With HISS, we obtain for W-on-In substitutional defect near the amorphous HfO₂/amorphous In₃GaZn₂O₈ heterointerface (z = 1.3 Å into amorphous In₃GaZn₂O₈, with z = 0 at interface 1) (remark: one site in one model; a metastable level in HSE06; the glass itself may hold the carrier; includes a wider rearrangement of the stack; the same calculation in HSE06 missed its lab check) a (+3/+2) charge transition level above the VBM of amorphous In₃GaZn₂O₈ of 2.85 eV.